| crystal | space group | theory | result |
|---|---|---|---|
| orthorhombic MoZrV2Si4 | Pmm2, #25 | PET-OMat-S (machine-learned potential) | Voigt–Reuss–Hill shear modulus 51.02 GPa; E_VRH 137.4 GPa; νH 0.346; vL (polycrystal) 6.254 km s⁻¹; polycrystalline shear wave velocity 3.032 km s⁻¹; Debye characteristic temperature from elastic data 411.2 K |
| hexagonal delafossite CuScO2 | - | DFT (PBE) | Voigt–Reuss–Hill shear modulus 46.68 GPa; E_VRH 125.7 GPa; elastic constant C11 204.3 GPa; elastic constant C12 65.36 GPa; elastic constant C13 95.53 GPa |